4H-carborundum, silver atom occupying a silicon lattice site (Ag_Si), 4H polytype, charge -2, spin 1/2, on the hexagonal site of Si, about C1 symmetry, nucleus: Si with 4 C at 1.84 to 1.90 Å, 1.84 Å from the atom with the most spin | r2SCAN on HSE06 geometries (remark: rough, as it's sensitive to the k-mesh; the isotropic part lacks core polarization) | ²⁹Si isotropic hf coupling (A_xx + A_yy + A_zz)/3 20.5 MHz | anisotropic part b of the silicon-29 hyperfine interaction (where A∥ = a + 2b) -0.66 MHz
elemental silicon (Si), cobalt–zinc complex (Coᵢ–Zn_Si), charge -1, spin 1, about C3v symmetry, nucleus: Si with 4 Si at 2.34 to 2.39 Å and 1 Co at 2.48 Å, 2.48 Å from the atom with the most spin, mean of 3 alike | r2SCAN on HSE06 geometries (remark: the isotropic part lacks core polarization) | ²⁹Si isotropic hf coupling (A_xx + A_yy + A_zz)/3 -8.27 MHz | anisotropic part b of the silicon-29 hyperfine interaction (where A∥ = a + 2b) -0.86 MHz